Co₂ZnO₄ in Fd3̄m was studied in revPBE (remark: the highest polar mode's), where its TO phonon at Γ equals 596 cm⁻¹.